Calculations on YGaAl$_{2}$O$_{6}$ (R32) with PBE yield an effective mass of electrons of 0.36 m0. Calculations on ZrTiGe$_{2}$ (Amm2) with PBE yield a N(E) within ~0.2 eV of E$_{F}$ of 0.458 states/eV per atom.